Relaxed structures from a DFT study of these cases:
- a Ge dangling bond (backed by two Si and one Ge) with added F near the interface of SiO2 on relaxed Si0.75Ge0.25(001)
- a Ge dangling bond (backed by two Si and one Ge) near the interface of SiO2 on relaxed Si0.75Ge0.25(001)

They can include metastable forms and reference structures, such as a clean host or a free molecule. Learned potentials proposed many of the starting structures, and made any amorphous part.

A periodic cell (FGe24H3O72Si112, charge -2), relaxed in r2SCAN:
212
Lattice="10.9898 0 0 0 10.9898 0 0.0872 0.6446 30.3031" pbc="T T T"
H 2.708 8.356 0.031
O 10.603 5.273 0.128
O 10.896 0.388 0.287
O 5.262 9.129 0.433
O 3.482 10.96 0.377
Ge 6.58 1.217 0.544
Ge 1.708 7.331 0.55
Si 4.674 4.719 0.697
Si 6.553 6.277 0.721
Si 0.938 1.549 0.823
Si 9.848 10.209 0.776
Si 9.484 4.377 0.895
Si 5.748 8.238 1.732
Si 2.71 0.41 1.798
Si 5.564 2.918 1.935
Si 2.856 5.706 1.885
Si 0.084 8.511 1.921
Si 8.183 0.215 2.044
Si 10.805 2.977 2.183
Si 8.182 5.669 2.26
Si 4.189 7.108 3.235
Si 1.513 9.836 3.233
Si 4.119 1.618 3.264
Si 1.423 4.345 3.265
Si 9.662 7.159 3.318
Si 6.919 9.676 3.272
Si 9.504 1.559 3.477
Si 6.899 4.164 3.467
Ge 5.477 0.124 4.603
Si 2.831 8.463 4.637
Ge 0.039 0.145 4.666
Si 2.771 2.973 4.66
Ge 0.026 5.706 4.668
Ge 5.477 5.652 4.686
Si 8.31 8.458 4.724
Si 8.247 2.912 4.88
Ge 6.843 1.494 6.134
Ge 1.407 1.587 6.07
Si 4.1 4.3 6.102
Si 9.649 4.326 6.119
Ge 6.918 7.05 6.082
Ge 1.433 7.103 6.064
Si 4.131 9.792 6.074
Si 9.654 9.792 6.115
Si 2.78 0.173 7.448
Si 5.505 8.441 7.439
Si 5.47 2.927 7.471
Si 11.003 2.951 7.459
Si 2.762 5.68 7.461
Si 8.278 5.669 7.485
Si 0.023 8.436 7.478
Si 8.284 11.144 7.483
Si 4.11 1.563 8.824
Si 9.624 1.58 8.811
Si 1.399 4.291 8.802
Si 6.896 4.273 8.814
Si 4.13 7.07 8.797
Si 9.624 7.064 8.827
Si 1.417 9.793 8.822
Si 6.898 9.777 8.805
Si 8.272 2.93 10.195
Si 2.768 2.951 10.173
Ge 10.976 5.627 10.186
Ge 5.483 5.657 10.177
Si 2.787 8.426 10.191
Si 8.251 8.438 10.174
Ge 5.513 11.163 10.189
Ge 11.006 11.179 10.193
Si 9.59 9.799 11.543
Ge 1.426 1.602 11.617
Ge 6.897 1.587 11.632
Si 4.097 4.288 11.58
Si 9.613 4.258 11.611
Ge 1.407 7.013 11.576
Ge 6.888 7.06 11.587
Si 4.151 9.776 11.58
Si 10.931 8.394 12.843
Si 8.246 5.647 12.944
Si 2.838 11.172 12.938
Si 5.476 3.001 12.975
Si 11.008 2.957 13.018
Si 2.741 5.595 13.002
Si 5.483 8.415 12.984
Si 8.295 11.162 12.979
Si 1.373 9.735 14.08
Si 4.181 1.588 14.337
Si 9.632 1.585 14.344
Si 4.062 7.034 14.314
Si 9.635 6.998 14.259
Si 6.93 9.75 14.306
Si 6.849 4.371 14.355
Si 1.388 4.267 14.466
Ge 0.098 11.074 15.546
Si 8.344 3.096 15.644
Si 2.639 8.434 15.55
Si 8.31 8.361 15.637
Ge 5.609 11.161 15.688
Si 2.697 2.748 15.804
Ge 10.937 5.694 15.812
Ge 5.448 5.781 15.79
Ge 3.588 10.24 16.733
Si 10.121 9.31 16.799
Si 7.135 1.605 16.927
Si 0.866 7.648 16.908
Si 4.148 4.179 17.027
Si 6.863 7.251 17.141
Si 1.677 0.923 17.16
Ge 9.895 3.995 17.265
F 0.364 1.673 17.832
O 8.333 0.949 17.876
O 6.301 8.461 18.134
H 3.965 9.61 18.066
Si 5.52 2.648 18.205
O 3.285 5.031 18.191
O 7.452 6.206 18.23
O 9.767 9.782 18.357
O 1.155 7.497 18.558
O 2.134 0.438 18.767
O 4.551 1.458 18.791
Si 8.734 5.417 18.847
Si 8.869 10.949 19.019
O 2.402 2.877 19.426
Si 2.409 4.46 19.427
O 0.904 5.015 19.374
O 9.792 6.561 19.398
Si 3.119 1.44 19.527
O 6.123 3.31 19.559
Si 0.396 6.535 19.612
Si 6.472 9.096 19.608
O 7.529 10.307 19.683
O 9.741 0.708 20.187
O 5.028 9.623 20.171
O 8.13 4.794 20.266
Si 6.66 4.294 20.684
O 6.988 8.004 20.717
O 3.021 4.905 20.859
O 5.58 5.489 20.865
O 3.783 7.412 20.878
O 3.363 1.133 21.101
O 0.779 6.892 21.153
Si 4.13 5.92 21.391
Si 4.213 8.889 21.365
Si 10.352 11.345 21.637
O 0.948 0.574 21.896
O 2.9 9.683 21.853
O 10.092 9.769 21.876
O 6.729 3.459 22.073
Si 2.515 11.238 22.136
Si 6.767 8.066 22.316
O 5.29 8.701 22.597
Si 0.435 6.639 22.696
O 9.548 1.181 22.779
O 6.914 6.59 22.941
O 4.059 5.891 23.012
O 7.874 8.986 23.044
O 10.928 5.152 23.127
O 10.111 7.488 23.067
Si 9.482 8.95 23.107
Si 6.356 3.108 23.59
O 1.734 6.996 23.616
O 2.987 0.572 23.656
O 5.003 2.25 23.748
Si 9.086 1.852 24.166
O 7.517 2.17 24.181
Si 3.092 6.349 24.219
O 9.916 3.195 24.413
O 6.23 4.497 24.43
Si 10.046 4.787 24.436
Si 7.054 5.893 24.384
O 9.903 9.519 24.534
Si 3.954 1.41 24.637
O 8.609 5.516 24.573
O 2.777 5.054 25.126
O 3.866 7.423 25.156
O 9.339 0.901 25.444
O 3.03 2.463 25.439
O 6.473 6.941 25.493
O 10.847 5.203 25.777
Si 10.053 10.496 25.766
O 4.694 11.471 25.758
O 0.651 10.702 25.995
Si 3.156 3.891 26.161
Si 5.114 7.533 26.186
O 5.222 9.075 26.678
O 4.61 4.089 26.839
Si 4.495 10.484 27.036
O 9.398 9.835 27.096
O 2.905 10.276 27.265
O 2.168 3.913 27.417
Si 10.577 5.144 27.356
Si 1.428 10.882 27.397
O 4.857 6.625 27.506
O 9.081 5.665 27.71
O 1.373 1.445 27.779
O 10.718 3.622 27.946
Si 5.136 5.099 27.983
O 0.667 6.157 28.036
O 6.704 4.733 28.109
Si 1.186 2.964 28.252
O 5.052 11.091 28.45
Si 10.05 9.548 28.543
O 0.618 10.03 28.512
Si 7.946 5.45 28.837
O 10.084 8 28.956
O 4.427 4.923 29.429
Si 0.301 6.988 29.383
O 7.375 6.83 29.511
H 7.369 2.392 29.607
O 9.228 10.344 29.68
O 1.547 3.035 29.818
O 8.551 4.489 30.011
Si 5.047 11.229 30.089

A periodic cell (FGe24H3O72Si112, charge -1, net moment 1 μB), relaxed in r2SCAN:
212
Lattice="10.9898 0 0 0 10.9898 0 0.0872 0.6446 30.3031" pbc="T T T"
H 2.718 8.352 0.028
O 10.623 5.256 0.125
O 10.905 0.384 0.289
O 5.269 9.129 0.433
O 3.492 10.96 0.374
Ge 6.59 1.215 0.539
Ge 1.716 7.327 0.543
Si 4.681 4.715 0.697
Si 6.558 6.274 0.718
Si 0.944 1.547 0.824
Si 9.854 10.205 0.769
Si 9.493 4.373 0.889
Si 5.756 8.236 1.727
Si 2.721 0.409 1.794
Si 5.577 2.915 1.932
Si 2.864 5.705 1.883
Si 0.095 8.508 1.914
Si 8.192 0.213 2.039
Si 10.81 2.974 2.184
Si 8.193 5.669 2.254
Si 4.197 7.106 3.232
Si 1.523 9.834 3.228
Si 4.132 1.616 3.26
Si 1.432 4.343 3.261
Si 9.674 7.157 3.313
Si 6.929 9.674 3.268
Si 9.512 1.555 3.476
Si 6.913 4.163 3.462
Ge 5.489 0.122 4.598
Si 2.842 8.463 4.634
Ge 0.051 0.144 4.662
Si 2.784 2.974 4.654
Ge 0.038 5.705 4.663
Ge 5.489 5.652 4.68
Si 8.323 8.458 4.719
Si 8.258 2.911 4.877
Ge 6.854 1.493 6.13
Ge 1.421 1.588 6.063
Si 4.113 4.3 6.096
Si 9.664 4.324 6.115
Ge 6.931 7.05 6.074
Ge 1.445 7.103 6.06
Si 4.144 9.792 6.069
Si 9.666 9.792 6.111
Si 2.793 0.176 7.441
Si 5.521 8.443 7.433
Si 5.482 2.927 7.466
Si 0.032 2.95 7.458
Si 2.777 5.681 7.456
Si 8.293 5.671 7.477
Si 0.037 8.437 7.474
Si 8.297 11.144 7.479
Si 4.122 1.565 8.82
Si 9.645 1.574 8.806
Si 1.415 4.295 8.804
Si 6.913 4.274 8.803
Si 4.146 7.073 8.789
Si 9.637 7.066 8.821
Si 1.432 9.796 8.815
Si 6.91 9.778 8.802
Si 8.295 2.932 10.18
Si 2.784 2.953 10.173
Ge 10.993 5.639 10.183
Ge 5.503 5.661 10.165
Si 2.805 8.433 10.181
Si 8.265 8.438 10.169
Ge 0.033 11.174 10.194
Ge 5.523 11.164 10.183
Si 9.605 9.791 11.544
Ge 1.443 1.601 11.615
Ge 6.921 1.589 11.609
Si 4.119 4.298 11.57
Si 9.63 4.261 11.599
Ge 1.421 7.033 11.57
Ge 6.898 7.065 11.582
Si 4.162 9.778 11.579
Si 8.267 5.648 12.932
Si 10.955 8.405 12.864
Si 2.85 11.174 12.942
Si 5.508 3.002 12.95
Si 11.021 2.961 13.008
Si 2.769 5.623 12.981
Si 5.495 8.417 12.982
Si 8.297 11.152 12.963
Si 1.384 9.757 14.117
Si 4.239 1.579 14.306
Si 9.649 1.564 14.316
Si 6.852 4.396 14.338
Si 9.644 6.992 14.262
Si 4.07 7.052 14.323
Si 6.946 9.743 14.304
Si 1.44 4.269 14.423
Si 8.271 3.003 15.591
Si 8.323 8.359 15.649
Si 2.664 8.46 15.578
Ge 0.084 11.09 15.581
Si 2.795 2.795 15.732
Ge 5.611 11.128 15.691
Ge 0.056 5.734 15.784
Ge 5.459 5.8 15.797
Ge 3.552 10.312 16.745
Si 10.114 9.322 16.827
Si 0.888 7.693 16.94
Si 7.101 1.565 16.961
Si 4.174 4.204 17.047
Si 1.643 1.111 17.069
Ge 9.64 4.234 17.1
Si 6.849 7.28 17.156
F 0.467 2.172 17.605
O 8.344 0.961 17.886
H 3.913 9.716 18.103
Si 5.484 2.62 18.236
O 3.262 5.048 18.174
O 7.421 6.218 18.249
O 6.288 8.481 18.152
O 9.737 9.774 18.38
O 1.136 7.528 18.588
O 1.954 0.575 18.672
O 4.452 1.45 18.749
Si 8.682 5.463 18.916
Si 8.848 10.952 19.044
O 0.86 5.029 19.309
Si 2.376 4.498 19.415
O 9.768 6.575 19.415
Si 3.02 1.453 19.495
O 2.388 2.923 19.465
O 6.124 3.206 19.608
Si 0.379 6.546 19.624
Si 6.449 9.111 19.635
O 7.498 10.331 19.695
O 9.735 0.72 20.189
O 5.009 9.641 20.195
O 8.095 4.762 20.272
Si 6.627 4.238 20.713
O 6.973 8.015 20.735
O 2.951 4.971 20.846
O 5.537 5.425 20.839
O 3.812 7.415 20.871
O 3.272 1.067 21.041
O 0.762 6.876 21.16
Si 4.112 5.919 21.391
Si 4.203 8.891 21.389
Si 10.305 11.328 21.655
O 10.016 9.75 21.846
O 0.9 0.531 21.931
O 2.87 9.651 21.875
O 6.74 3.446 22.111
Si 2.472 11.206 22.142
Si 6.749 8.057 22.341
O 5.279 8.707 22.618
Si 0.43 6.626 22.711
O 9.491 1.158 22.788
O 6.879 6.563 22.927
O 4.053 5.878 23.007
O 10.917 5.138 23.124
O 10.111 7.484 23.073
Si 9.467 8.939 23.116
O 7.858 8.951 23.091
O 2.977 0.575 23.637
Si 6.342 3.095 23.627
O 1.734 6.981 23.615
O 4.983 2.246 23.747
Si 9.062 1.837 24.187
O 7.493 2.153 24.228
Si 3.091 6.334 24.225
O 9.897 3.182 24.396
Si 10.032 4.772 24.433
Si 7.041 5.884 24.384
O 6.213 4.491 24.451
O 9.931 9.542 24.511
Si 3.938 1.399 24.639
O 8.598 5.509 24.554
O 2.779 5.037 25.124
O 3.867 7.413 25.151
O 3.016 2.448 25.445
O 9.341 0.894 25.462
O 6.473 6.945 25.484
O 4.683 11.454 25.747
O 10.834 5.186 25.771
Si 10.065 10.489 25.77
O 0.66 10.702 26.001
Si 3.151 3.876 26.167
Si 5.113 7.526 26.186
O 5.218 9.066 26.68
O 4.605 4.069 26.845
Si 4.495 10.477 27.038
O 9.409 9.804 27.087
O 2.907 10.273 27.278
O 2.159 3.909 27.418
Si 10.572 5.138 27.354
Si 1.43 10.877 27.408
O 4.857 6.609 27.498
O 9.077 5.662 27.705
O 1.368 1.44 27.795
O 10.712 3.619 27.951
Si 5.135 5.085 27.983
O 0.663 6.157 28.023
O 6.704 4.721 28.108
Si 1.181 2.961 28.258
O 5.062 11.09 28.445
Si 10.052 9.533 28.543
O 0.62 10.016 28.515
Si 7.945 5.444 28.834
O 10.082 7.99 28.972
O 4.43 4.918 29.432
Si 0.307 6.979 29.379
O 7.372 6.825 29.506
H 7.385 2.391 29.606
O 9.232 10.342 29.674
O 1.547 3.039 29.822
O 8.555 4.489 30.01
Si 5.056 11.228 30.083

A periodic cell (FGe24H3O72Si112, charge -1, net moment 1 μB), relaxed in r2SCAN:
212
Lattice="10.9898 0 0 0 10.9898 0 0.0872 0.6446 30.3031" pbc="T T T"
H 2.726 8.349 0.007
O 10.635 5.246 0.112
O 10.914 0.388 0.291
O 5.288 9.134 0.419
O 3.503 10.967 0.37
Ge 6.602 1.223 0.543
Ge 1.728 7.332 0.546
Si 4.69 4.72 0.705
Si 6.566 6.283 0.721
Si 0.955 1.55 0.832
Si 9.864 10.212 0.784
Si 9.502 4.376 0.89
Si 5.764 8.248 1.727
Si 2.736 0.413 1.798
Si 5.589 2.923 1.939
Si 2.876 5.712 1.89
Si 0.11 8.517 1.922
Si 8.203 0.223 2.049
Si 10.822 2.981 2.19
Si 8.206 5.679 2.254
Si 4.208 7.124 3.232
Si 1.544 9.843 3.231
Si 4.142 1.626 3.264
Si 1.445 4.353 3.266
Si 9.686 7.168 3.317
Si 6.94 9.681 3.271
Si 9.523 1.567 3.485
Si 6.929 4.172 3.466
Ge 5.497 0.127 4.595
Si 2.796 2.985 4.649
Si 2.857 8.473 4.632
Ge 0.059 0.148 4.66
Ge 0.048 5.713 4.666
Ge 5.498 5.659 4.674
Si 8.336 8.466 4.715
Si 8.271 2.923 4.88
Ge 6.866 1.503 6.131
Ge 1.435 1.598 6.062
Si 4.122 4.307 6.095
Si 9.675 4.331 6.12
Ge 1.46 7.116 6.062
Ge 6.944 7.06 6.073
Si 4.153 9.798 6.071
Si 9.673 9.797 6.113
Si 2.806 0.178 7.437
Si 2.788 5.684 7.449
Si 5.528 8.452 7.426
Si 8.309 0.159 7.474
Si 5.488 2.937 7.458
Si 0.042 2.958 7.453
Si 8.304 5.675 7.47
Si 0.04 8.445 7.468
Si 4.131 1.575 8.813
Si 9.654 1.584 8.797
Si 1.432 4.299 8.798
Si 6.925 4.278 8.792
Si 4.149 7.086 8.778
Si 9.64 7.078 8.812
Si 1.445 9.795 8.807
Si 6.923 9.783 8.794
Ge 5.506 5.665 10.144
Si 8.307 2.941 10.159
Si 2.796 2.96 10.16
Ge 10.996 5.644 10.165
Si 2.813 8.436 10.168
Si 8.275 8.445 10.154
Ge 0.04 11.172 10.177
Ge 5.529 11.167 10.17
Si 9.618 9.787 11.532
Ge 1.448 1.609 11.598
Ge 6.944 1.595 11.592
Si 4.133 4.3 11.557
Si 9.631 4.272 11.582
Ge 1.429 7.033 11.561
Ge 6.905 7.071 11.563
Si 4.162 9.784 11.565
Si 5.532 3.01 12.926
Si 8.271 5.654 12.911
Si 10.96 8.404 12.855
Si 2.851 11.177 12.924
Si 8.32 11.155 12.943
Si 11.021 2.973 12.98
Si 2.774 5.609 12.962
Si 5.492 8.422 12.954
Si 1.367 9.781 14.112
Si 9.641 6.996 14.248
Si 4.244 1.601 14.271
Si 9.657 1.588 14.302
Si 6.856 4.41 14.325
Si 4.069 7.049 14.287
Si 6.959 9.742 14.263
Si 1.432 4.265 14.407
Si 2.637 8.426 15.539
Si 8.251 2.995 15.58
Si 8.331 8.381 15.626
Ge 0.076 11.142 15.608
Ge 5.663 11.169 15.632
Si 2.814 2.821 15.723
Ge 0.066 5.753 15.767
Ge 5.45 5.812 15.773
Ge 3.728 10.157 16.685
Si 1.99 0.834 16.836
Si 10.112 9.351 16.824
Si 0.874 7.713 16.948
Si 7.089 1.576 16.982
Si 4.177 4.236 17.057
Ge 9.687 4.194 17.105
Si 6.883 7.25 17.116
F 10.855 2.948 17.593
O 8.331 0.98 17.91
O 7.539 6.111 18.082
H 3.931 9.739 18.132
Si 5.453 2.633 18.244
O 3.237 5.061 18.175
O 6.314 8.382 18.182
O 9.724 9.779 18.381
O 1.84 0.677 18.505
O 1.101 7.593 18.604
O 4.341 1.504 18.687
Si 8.722 5.428 18.94
Si 8.831 10.948 19.052
O 0.828 5.104 19.303
Si 2.896 1.503 19.413
O 2.239 2.954 19.431
Si 2.324 4.529 19.404
O 9.737 6.601 19.445
O 6.096 3.152 19.645
Si 0.353 6.612 19.649
Si 6.457 9.063 19.643
O 7.479 10.305 19.676
O 9.706 0.712 20.205
O 5.008 9.597 20.175
O 8.056 4.762 20.267
Si 6.6 4.218 20.726
O 2.924 4.95 20.839
O 5.506 5.403 20.819
O 6.986 7.989 20.756
O 3.146 1.046 20.934
O 3.785 7.395 20.864
O 0.744 6.927 21.182
Si 4.085 5.899 21.389
Si 4.19 8.869 21.379
Si 10.258 11.306 21.677
O 2.865 9.65 21.85
O 9.946 9.731 21.848
O 0.853 0.486 21.948
O 6.74 3.454 22.133
Si 2.437 11.198 22.109
Si 6.732 8.03 22.36
O 5.26 8.685 22.608
Si 0.427 6.645 22.736
O 9.452 1.142 22.806
O 6.852 6.532 22.932
O 4.035 5.856 23
O 10.918 5.152 23.12
O 10.11 7.495 23.122
O 7.826 8.919 23.133
Si 9.435 8.936 23.146
O 2.98 0.603 23.578
O 1.741 6.989 23.625
O 4.987 2.236 23.739
Si 6.339 3.098 23.651
Si 9.06 1.841 24.209
Si 3.095 6.329 24.233
O 7.494 2.17 24.26
O 9.914 3.18 24.37
Si 10.035 4.771 24.432
Si 7.035 5.874 24.4
O 6.194 4.49 24.474
O 8.591 5.49 24.542
O 9.901 9.58 24.517
Si 3.929 1.395 24.623
O 2.781 5.036 25.131
O 3.887 7.41 25.137
O 3.014 2.45 25.427
O 9.351 0.918 25.492
O 6.485 6.95 25.489
O 4.659 11.434 25.724
O 10.831 5.186 25.768
Si 10.062 10.502 25.794
O 0.661 10.693 26.005
Si 3.152 3.869 26.172
Si 5.119 7.525 26.193
O 5.217 9.065 26.68
O 4.605 4.058 26.851
Si 4.491 10.476 27.039
O 9.405 9.812 27.103
O 2.905 10.268 27.28
O 2.156 3.902 27.415
Si 10.572 5.143 27.358
Si 1.43 10.874 27.417
O 4.852 6.598 27.49
O 9.075 5.665 27.698
O 1.364 1.44 27.785
O 10.712 3.621 27.946
Si 5.138 5.077 27.989
O 0.667 6.164 28.015
O 6.71 4.724 28.1
Si 1.177 2.959 28.262
O 5.064 11.101 28.434
O 0.619 10.017 28.521
Si 10.051 9.533 28.561
Si 7.947 5.448 28.836
O 10.086 7.987 28.973
O 4.437 4.918 29.437
Si 0.319 6.981 29.381
O 7.371 6.828 29.501
H 7.395 2.395 29.606
O 9.237 10.343 29.689
O 1.55 3.038 29.821
O 8.56 4.494 30.008
Si 5.067 11.237 30.082

A periodic cell (FGe24H3O72Si112, charge -2), relaxed in r2SCAN:
212
Lattice="10.9898 0 0 0 10.9898 0 0.0872 0.6446 30.3031" pbc="T T T"
O 10.634 5.245 0.094
O 10.918 0.398 0.291
O 5.299 9.139 0.408
O 3.506 10.974 0.367
Ge 6.606 1.233 0.55
Ge 1.735 7.342 0.553
Si 4.695 4.731 0.713
Si 6.569 6.296 0.729
Si 0.962 1.555 0.841
Si 9.869 10.224 0.798
Si 9.505 4.384 0.892
Si 5.763 8.264 1.735
Si 2.745 0.416 1.805
Si 5.59 2.935 1.946
Si 2.884 5.721 1.898
Si 0.116 8.53 1.931
Si 8.207 0.235 2.059
Si 10.829 2.993 2.194
Si 8.214 5.691 2.256
Si 4.212 7.144 3.233
Si 1.556 9.855 3.236
Si 4.144 1.638 3.268
Si 1.451 4.366 3.272
Si 9.691 7.182 3.322
Si 6.944 9.691 3.276
Si 9.527 1.582 3.492
Si 6.935 4.182 3.471
Ge 5.497 0.134 4.595
Si 2.799 2.997 4.648
Si 2.862 8.484 4.632
Ge 0.056 0.152 4.66
Ge 0.048 5.723 4.67
Ge 5.496 5.666 4.671
Si 8.34 8.475 4.715
Si 8.274 2.934 4.883
Ge 6.868 1.515 6.135
Ge 1.436 1.609 6.063
Si 4.12 4.315 6.099
Si 9.673 4.34 6.128
Ge 1.465 7.13 6.07
Ge 6.946 7.071 6.075
Si 4.153 9.807 6.074
Si 9.67 9.803 6.12
Si 2.804 0.183 7.436
Si 2.789 5.688 7.449
Si 5.522 8.461 7.425
Si 8.308 0.163 7.475
Si 5.484 2.947 7.458
Si 0.038 2.965 7.453
Si 8.301 5.68 7.471
Si 0.032 8.453 7.47
Si 4.126 1.585 8.81
Si 9.649 1.593 8.797
Si 1.434 4.301 8.795
Si 6.925 4.283 8.791
Si 4.142 7.099 8.775
Si 9.633 7.088 8.81
Si 1.446 9.797 8.804
Si 6.923 9.788 8.793
Ge 5.496 5.668 10.137
Si 8.271 8.449 10.147
Si 8.301 2.946 10.154
Si 2.791 2.966 10.154
Ge 10.987 5.644 10.156
Si 2.808 8.441 10.164
Ge 0.033 11.173 10.17
Ge 5.519 11.168 10.164
Si 9.609 9.79 11.527
Ge 1.444 1.615 11.593
Ge 6.937 1.602 11.589
Si 4.122 4.304 11.553
Si 9.62 4.275 11.579
Ge 1.422 7.038 11.557
Ge 6.901 7.076 11.559
Si 4.153 9.785 11.564
Si 10.945 8.405 12.845
Si 5.519 3.015 12.916
Si 8.262 5.653 12.9
Si 5.48 8.422 12.944
Si 2.842 11.176 12.915
Si 8.311 11.154 12.932
Si 11.009 2.974 12.969
Si 2.763 5.606 12.951
Si 1.356 9.78 14.1
Si 9.627 6.998 14.238
Si 4.231 1.606 14.261
Si 9.645 1.59 14.29
Si 6.846 4.411 14.316
Si 4.054 7.053 14.274
Si 6.949 9.741 14.252
Si 1.424 4.263 14.395
Si 2.623 8.426 15.529
Si 8.238 2.994 15.568
Si 8.319 8.381 15.619
Ge 0.064 11.141 15.595
Ge 5.651 11.168 15.62
Si 2.802 2.823 15.716
Ge 0.055 5.754 15.753
Ge 5.434 5.815 15.762
Ge 3.715 10.158 16.674
Si 1.976 0.835 16.826
Si 10.102 9.352 16.814
Si 0.862 7.712 16.938
Si 7.076 1.575 16.971
Si 4.164 4.24 17.049
Ge 9.672 4.198 17.088
Si 6.868 7.251 17.105
F 10.836 2.957 17.606
O 8.313 0.985 17.916
O 7.52 6.12 18.087
H 3.914 9.744 18.124
Si 5.443 2.637 18.231
O 3.225 5.052 18.183
O 6.299 8.386 18.177
O 9.715 9.782 18.375
O 1.826 0.679 18.501
O 1.089 7.59 18.6
O 4.328 1.513 18.686
Si 8.71 5.428 18.926
Si 8.821 10.948 19.045
O 0.814 5.102 19.315
Si 2.884 1.503 19.406
Si 2.31 4.525 19.408
O 9.723 6.6 19.446
O 2.22 2.951 19.453
O 6.087 3.147 19.639
Si 0.338 6.613 19.643
Si 6.448 9.063 19.636
O 7.475 10.301 19.681
O 9.697 0.709 20.206
O 5.002 9.598 20.178
O 8.048 4.762 20.259
Si 6.593 4.215 20.714
O 2.91 4.954 20.845
O 5.496 5.398 20.814
O 6.973 7.985 20.75
O 3.142 1.037 20.927
O 3.779 7.395 20.865
O 0.728 6.938 21.178
Si 4.078 5.897 21.386
Si 4.185 8.869 21.378
Si 10.253 11.307 21.674
O 0.849 0.484 21.948
O 2.861 9.648 21.857
O 9.941 9.734 21.856
O 6.736 3.457 22.126
Si 2.434 11.198 22.106
Si 6.724 8.025 22.353
O 5.254 8.682 22.608
Si 0.424 6.652 22.732
O 9.454 1.147 22.807
O 6.845 6.528 22.926
O 4.036 5.855 22.999
O 10.912 5.16 23.119
O 10.118 7.507 23.14
O 7.819 8.911 23.127
Si 9.427 8.94 23.153
O 2.976 0.61 23.575
Si 6.337 3.099 23.643
O 1.744 6.99 23.616
O 4.982 2.242 23.732
Si 9.056 1.847 24.207
Si 3.095 6.331 24.23
O 7.486 2.162 24.251
O 9.897 3.194 24.361
Si 10.03 4.784 24.433
Si 7.03 5.878 24.397
O 6.199 4.488 24.472
O 8.589 5.508 24.543
O 9.868 9.594 24.527
Si 3.927 1.401 24.62
O 2.781 5.04 25.13
O 3.882 7.415 25.133
O 3.016 2.458 25.426
O 9.354 0.936 25.497
O 6.477 6.956 25.482
O 4.661 11.441 25.719
O 10.828 5.191 25.769
Si 10.053 10.514 25.803
O 0.656 10.692 25.999
Si 3.154 3.876 26.176
Si 5.113 7.531 26.191
O 5.212 9.073 26.672
O 4.607 4.068 26.851
Si 4.491 10.487 27.04
O 9.4 9.831 27.114
O 2.902 10.281 27.267
O 2.156 3.909 27.415
Si 10.572 5.156 27.362
Si 1.426 10.884 27.411
O 4.847 6.605 27.485
O 9.074 5.675 27.697
O 1.355 1.452 27.765
O 10.713 3.633 27.945
Si 5.14 5.087 27.994
O 0.67 6.179 28.006
O 6.713 4.74 28.091
Si 1.175 2.966 28.265
O 5.062 11.11 28.431
O 0.621 10.03 28.518
Si 10.053 9.546 28.572
Si 7.948 5.461 28.84
O 10.092 7.996 28.966
O 4.441 4.928 29.438
Si 0.327 6.992 29.383
O 7.369 6.84 29.499
H 7.392 2.398 29.604
O 9.241 10.353 29.699
O 1.555 3.036 29.818
O 8.56 4.503 30.007
Si 5.073 11.246 30.087
H 2.814 8.993 30.285
